Simulation summary

Crystal	Symmetry	Functional	Vibrational Helmholtz free energy at 50 K [meV atom⁻¹]	Vibrational Helmholtz free energy at 100 K [meV atom⁻¹]	Vibrational Helmholtz free energy at 200 K [meV atom⁻¹]	Vibrational Helmholtz free energy at 298 K [meV atom⁻¹]	Vibrational Helmholtz free energy at 600 K [meV atom⁻¹]	Vibrational Helmholtz free energy at 1000 K [meV atom⁻¹]
CaHPO3·H2O	P21/c	r2SCAN+rVV10	154	153	146	134	70	-59
orthorhombic Y3O4Cl	No. 63	r2SCAN	55	53	41	21	-79	-269